1. Hf3Zr4TiN8 (space group Cm), neutral Hf-on-Zr antisite (site 1 of 4), 48-atom cell: BEEF-vdW density of states within about 0.4 eV of the Fermi level 0.346 states/eV per atom
2. WPt₆Ag (space group P4/mmm), substitutional Li impurity at the Ag site (LiAg), 1 out of 4: DFT (PBEsol) density of states within about 0.4 eV of the Fermi level 0.676 states/eV per atom
3. TiNbGaAl (space group Pmmm): hybrid DFT (HSE06) density of states within about 0.4 eV of the Fermi level 0.416 states/eV per atom
4. Ti₂TaSb (space group P4₂/mmc): optB88-vdW density of states within about 0.4 eV of the Fermi level 1.303 states/eV per atom